formula & system & functional & transition-state distance of the cleaved C-C bond [Å] & lower bound for the imaginary normal-mode frequency of the first-order saddle point [cm^-1] & ZPE contribution to the barrier height [eV] \\
\hline
bare W(110) & reaction C2F3O* → CF3* + CO* at a full inhibitor layer of CF3COOH (bound by CF3COOH → C2OF3* + O* + ½ H2; 3.4 per nm²), 1.48 nm² cell & r²SCAN+rVV10 & 2.14 & 297 & -0.06 \\